DFT results

PBEsol predicts that the AlAu4(110) surface (I4/m) (10.2 Å thick film) (remark: doubtful) has a density of states within about 0.2 eV of the Fermi level of 0.262 states/eV per atom.

PBEsol gives the (001) surface of Au3In (Pmmn) (20.5 Å film) a density of states within about 0.2 eV of the Fermi level of 0.295 states/eV per atom.